According to LDA, a neutral At vacancy in LaSAt in R3̄m, no. 166 (24-atom cell, from the pure elements) (remark: doubtful: it includes the strain energy of another functional's geometry) has a defect formation energy of 3.17 eV.
According to r²SCAN+SOC, neutral antisite Ge on the Sn sublattice (site 4 of 5) in Sn₅Ge₂Si₅ in P3m1, no. 156 (36-atom cell, from the pure elements) (remark: doubtful: it includes the strain energy of another functional's geometry) has a defect formation energy of -0.13 eV.
At the rMS-RPBEl level, neutral antisite Hf on the Zr sublattice in HfZr₂TiSi₈ in Amm2, no. 38 (36-atom cell, from the pure elements) (remark: doubtful: it includes the strain energy of another functional's geometry) shows a defect formation energy of 0.31 eV.
According to mBEEF, neutral antisite In on the Pt sublattice (site 3 of 3) in Pt₈In₂P in P4/mmm, no. 123 (33-atom cell, from the pure elements) (remark: doubtful: it includes the strain energy of another functional's geometry) has a defect formation energy of 0.49 eV.
At the r²SCAN level, neutral interstitial Te in MgHg₆Te₇ in Cm, no. 8 (42-atom cell, from the pure elements) shows a defect formation energy of 1.35 eV.
At the GGA-PBEsol level, a neutral At vacancy in Ca₂SbAt in R3̄m, no. 166 (28-atom cell, from the pure elements) shows a defect formation energy of 3.34 eV.
At the HSE level, a neutral Nb interstitial in Sr3Nb2O7 in I4/mmm (24-atom cell, from the pure elements) (remark: doubtful: it includes the strain energy of another functional's geometry) shows a defect formation energy of 9.67 eV.
At the HSE06+D3(BJ) level, neutral interstitial Sb in YSb₄Te₇ in P3̄m1, no. 164 (36-atom cell, from the pure elements) (remark: doubtful: it includes the strain energy of another functional's geometry) shows a defect formation energy of -0.17 eV.
At the HSE level, a neutral O interstitial in BaPt2CuGa4 in R-3m (32-atom cell, from the pure elements) (remark: doubtful: it includes the strain energy of another functional's geometry) shows a defect formation energy of -3.44 eV.
According to LDA, neutral antisite In on the Zn sublattice in Au₂Zn₂In in P4/mbm, no. 127 (30-atom cell, from the pure elements) (remark: doubtful: it includes the strain energy of another functional's geometry) has a defect formation energy of -0.04 eV.
According to TM, a neutral F vacancy in LiSrCuF₆ in P312, no. 149 (27-atom cell, from the pure elements) (remark: doubtful: it includes the strain energy of another functional's geometry) has a defect formation energy of 2.24 eV.
According to N12, a neutral Si vacancy (next to 2 Ge and 2 Si) in SnGeSi4 in I-4m2 (30-atom cell, from the pure elements) (remark: doubtful: it includes the strain energy of another functional's geometry) has a defect formation energy of 3.44 eV.
According to LDA, a neutral P vacancy in CaPt₄P₂ in P4₂/mnm, no. 136 (28-atom cell, from the pure elements) (remark: doubtful: it includes the strain energy of another functional's geometry) has a defect formation energy of 2.28 eV.
According to r²SCAN, a neutral Al-on-Zn antisite in NbZn2Al in P4/mmm (32-atom cell, from the pure elements) has a defect formation energy of -0.20 eV.
According to HSE, a neutral Cs vacancy in CsRbAgSb in P21/m (32-atom cell, from the pure elements) (remark: doubtful: it includes the strain energy of another functional's geometry) has a defect formation energy of 1.60 eV.
At the MACE-MPA-0 (machine-learned potential) level, a neutral Pd vacancy (site 3 of 5) in Pd₁₂AuSn₃ in P4/mmm, no. 123 (32-atom cell, from the pure elements) shows a defect formation energy of 1.01 eV.
According to MACE-MPA-0 (machine-learned potential), neutral antisite Y on the Nb sublattice in YNbAsO in P4/nmm, no. 129 (32-atom cell, from the pure elements) has a defect formation energy of 0.19 eV.
According to r²SCAN, neutral antisite Se on the Bi sublattice (site 1 of 2) in Pb₇Bi₄Se₁₃ in P1̄, no. 2 (48-atom cell, from the pure elements) has a defect formation energy of 1.94 eV.
According to HSE, a neutral Cd-on-Hg antisite in HgCdSTe in R3m (28-atom cell, from the pure elements) (remark: doubtful: it includes the strain energy of another functional's geometry) has a defect formation energy of -0.95 eV.
At the r²SCAN+rVV10 level, a neutral P vacancy (site 7 of 8) in ordered In₀.₅Ga₀.₅P in R3m, no. 160 (48-atom cell, from the pure elements) (remark: doubtful: it includes the strain energy of another functional's geometry) shows a defect formation energy of 3.53 eV.
According to GGA-PBEsol, neutral interstitial Sn in Pd₃Sn₂S₂ in I2₁3, no. 199 (28-atom cell, from the pure elements) has a defect formation energy of 1.75 eV.
According to GGA-PBEsol, neutral antisite Ta on the Hf sublattice (site 2 of 2) in a sheet of Hf₃TaSe₈ (36-atom cell, from the pure elements) has a defect formation energy of 1.77 eV.
At the r²SCAN+D3(BJ)-ATM level, a neutral Pd vacancy (12-fold site) in Pd5SnGe in P4/mmm (28-atom cell, from the pure elements) shows a defect formation energy of 1.28 eV.
According to r²SCAN, a neutral Au-on-Cr antisite in CrPdAu2 in P4/mmm (32-atom cell, from the pure elements) (remark: doubtful: it includes the strain energy of another functional's geometry) has a defect formation energy of 0.41 eV.